Calculated properties

Formula & Space group & Case & Theory & Remark & Result & experiment \\
\hline
LiInF4 & Cmmm & on the lattice of LiGaF4 & rSCAN & - & computed smallest direct gap 5.889 eV & - \\
TaPt2 & Immm & at 3 GPa & DFT-HSE06 & without LO-TO splitting & top optical phonon 179 cm-1 & - \\
B2PAs & I-42d & -4.5% uniaxial strain along [110] & r2SCAN+D3(BJ) & - & lowest optical phonon at the zone centre (negative if imaginary) 223.8 cm⁻¹ & - \\
SnWS$_{4}$ & Cm & - & rVV10 & - & energy of formation -0.42 eV/atom & - \\
LaIrSn$_{3}$ & I4mm & - & DFT-r2SCAN & - & volume 25.3 Å³/atom & - \\
ScZrCoZn & P4mm & - & PET-OMat-S (machine-learned potential) & - & lowest optical phonon at the zone centre (negative if imaginary) 121.7 cm⁻¹ & - \\
ZnCdHg$_{2}$SeTe$_{3}$ & Pmm2 & - & DFT-HSE06 & - & mean distance from Zn to its 4 nearest neighbours 2.619 Å & - \\
Hf$_{3}$Sn$_{2}$SSe$_{9}$ & P3m1 & - & DFT-HSE06 & - & computed band gap 1.06 eV & - \\
Ti$_{6}$PdPb & Pm$\bar{3}$ & - & DFT-PBEsol & - & bulk modulus 132 GPa & - \\
CaSiO3 & Cmcm & - & DFT-r2SCAN & - & density 4.127 g/cm³; mean distance to the nearest neighbour 1.916 Å; lattice constant a 2.783 Å; lattice constant b 9.815 Å; lattice constant c 6.845 Å; mean distance from the Si site to its 6 nearest neighbours 1.823 Å & CaSiO3 (phase not stated): density = 2.9 g/cm³ \\
CdMgZnSSe$_{2}$ & Cc & - & r2SCAN+SOC & - & computed smallest direct gap 2.089 eV & - \\
Sc$_{2}$PdAu & Fm$\bar{3}$m & - & rSCAN & doubtful: it includes the strain energy of another functional's geometry & energy of formation -0.89 eV/atom & - \\